Computed values

## wurtzite-type GaN with magnesium substituted on 16.7% and hafnium on 16.7% of the cation sites, (0001) film at -2% biaxial strain, one quasi-random Ga32Mg8Hf8N48 cell, uniform polarization reversal through the layered hexagonal structure
r2SCAN+rVV10 results
remark: not checked against measurements
energy barrier for polarization reversal: 462.4 meV per formula unit
energy offset of the reversed-polarization state from the starting state, without dopant migration: -1.3 meV per formula unit
half the switched polarization along c: 130.4 μC/cm2

## polar orthorhombic HfO2 (space group Pca2_1) with 12.5% of the cations replaced by Al and 6.25% by W, stress-free, one quasi-random Hf26Al4W2O64 cell, lowest unconstrained path found for polarization reversal in 32 formula units
DFT (PBEsol) results
remark: not checked against measurements; the path passes a structure below both polar states; its saddle is one of uniform reversal
energy barrier for polarization reversal: 4.2 meV per formula unit